[r2SCAN] Ti2V2C3 (space group C2/m), (001) surface: γ_surf = 2.54 J m⁻²
[PBEsol] (20-21) D019 Ti3In surface: γ_surf = 1.90 J m⁻²
[r2SCAN+rVV10] (100) Bi1 Cs1 Hg3 surface (space group Cmcm, no. 63): γ_surf = 0.46 J m⁻²
[PBEsol] MoCoB2 (space group Pnma), (210) surface, no spin: γ_surf = 2.91 J m⁻²
[r2SCAN] (012) Ag3 Mg1 Sc4 surface (space group Pmmm, no. 47): γ_surf = 1.34 J m⁻²
[r2SCAN] (012) perovskite LuGaO3 surface: γ_surf = 1.60 J m⁻²
[r2SCAN] (100) Ag3 Hf1 Na1 Te4 surface (space group P-43m, no. 215) (remark: may be polar): γ_surf = 0.66 J m⁻²
[r2SCAN+D4] TiAsTe (space group Immm), (010) surface: γ_surf = 0.66 J m⁻²